When the elementary step Al(CH<sub>3</sub>)Cl* → AlCl* + CH<sub>3</sub>* over the Al termination of Al<sub>3</sub>Ta(110) in the presence of preadsorbed carbon (9.3 atoms/nm²) (surface cell area 1.4 nm²) is calculated with RPBE//rev-vdW-DF2 (remark: the layer has a lower arrangement that the search missed; the surface itself rearranges; the search may have missed a lower arrangement of the layer; may include a further rebuilding of the surface; the clean surface was searched harder than the layer; only an estimate, as no saddle converged), the energy of the transition state less that on the clean surface, both relative to the gas is -1.29 eV.